First-principles data

DFT-r2SCAN predicts that KAuF4 in P4/mmm has a formation energy of -1.72 eV/atom.